First-principles data

crystal; symmetry; system; method; remark; work function Φ [eV]
Ru2Pt3; R-3m; (10-11) surface, 7.0 Å film; DFT (r2SCAN); -; 5.2
MnIr3Al2; P-3m1; (10-10) surface, 14.7 Å film; hybrid DFT (HSE06); -; 4.7
Co2PdTi2; P4/mbm; (101) surface, 5.3 Å film; DFT (r2SCAN); -; 3.9
AgCu2; P3_112; (11-20) surface, 8.4 Å film; DFT (PBEsol); -; 4.5
Ir2SiZr; Cmcm; (001) surface, 10.3 Å film; v2-sregTM; -; 4.5
Al5Se8; F-43m; (001) surface, 10.4 Å film; PBEsol+D3; doubtful: the result may owe much to the strain of another method's geometry; 5.7
PdTe8TiZr2; -; neutral Ti_Zr (site 1 of 2) in a sheet, 36-atom cell; DFT (LDA); doubtful; 5.0
As2CuLu; P4/nmm; (100) surface, 5.7 Å film; DFT (PBEsol); -; 4.5
In2N3Sc; P-3m1; (10-10) surface, 8.5 Å film; r2SCAN+D3(BJ)-ATM; -; 5.1
As2Rh2Y; P4/nmm; (100) surface, 4.2 Å film; DFT (PBEsol); -; 4.4
NV2Zn; R-3m; (11-20) surface, 7.1 Å film; SG4; -; 3.7
GaMgZn; P-6m2; (11-20) surface, 10.8 Å film; hybrid DFT (HSE06); -; 4.2
AsBiRu; P2_1/c; (001) surface, 9.0 Å film; hybrid DFT (HSE06); -; 4.6
ordered LaIn0.5Ga0.5; Fm-3m; (110) surface, 16.2 Å film; v2-sregTM; -; 3.0
Cs2NiPo2; Immm; (010) surface, 12.6 Å film; vdW-DF-C09; -; 2.9
IrRh3; Pm-3m; (111) surface, 10.9 Å film; optB88-vdW; -; 5.4
CoFeZn; I4mm; (100) surface, 11.4 Å film; hybrid DFT (HSE06); -; 3.9
AuMgY2; P4/mmm; (110) surface, 7.8 Å film; hybrid DFT (HSE06); -; 3.6
SrRuSi3; I4mm; (100) surface, 4.2 Å film; r2SCAN+SOC; -; 3.7
Au3Pt; Pmmm; (110) surface, 7.0 Å film; DFT (PBEsol); -; 5.5
ordered Sr0.375Ca0.625; R-3m; (11-20) surface, 8.0 Å film; DFT (PBEsol); -; 2.7
Au2SiTe4; -; (101) slab, about 10 Å thick (on the ordered crystal's own axes), with S for the outermost Te; DFT (PBEsol); -; 5.3
B4Mn2Mo; Immm; (100) surface, 6.0 Å film; BEEF-vdW; -; 5.1
Ni2MnGa; I4/mmm; (100) surface, 3.7 Å film; MS0; -; 4.3
MnFe2Ni; P4mm; (110) surface, 6.9 Å film; hybrid DFT (HSE06); doubtful; 4.2
GeIr2LaSi; I4mm; (100) surface, 12.4 Å film; DFT (PBEsol); -; 4.2
AuIr2Zn3; P4/mmm; (110) surface, 8.7 Å film; DFT (r2SCAN); -; 5.0
Ni3Sr2; Cmce; (110) surface, 4.5 Å film; HSE12; -; 1.9
HfZrMoZn; P4mm; (110) surface, 9.5 Å film; r2SCAN+SOC; -; 4.4
AgHf6Sb2; -; (10-10) slab, about 13 Å thick (on the ordered crystal's own axes), with Zr for the outermost Hf; hybrid DFT (HSE06); -; 3.9
HfTiSe4; C2/m; sheet, 2 layers; DFT (LDA); -; 5.6
Hf4MoPd; P4/mmm; (101) surface, 9.4 Å film; DFT (PBEsol); -; 3.4